crystal & symmetry & theory & ΔH$_{f}$ [eV atom⁻¹] \\
\hline
Cs2PbCd2Se4 & C2/m & PBEsol & -0.82 \\